Simulation summary

interstitial H in amorphous InGaZnO4, 168-atom sample no. 8, Fermi level at the conduction band minimum, against ½H2
functional: HSE06 (relaxed in HSE06)
remark: a learned potential made the glass; not checked against measurements
ΔE<sub>f</sub> of the most stable configuration among the sites, q = +1: -1.00 eV
minimum formation energy across sites in the -1 charge state, excluding non-hydride configurations at -1: 0.67 eV
ΔE<sub>f</sub> of OH adjacent to two trapped electrons at its lowest-energy site (q = -1): 0.23 eV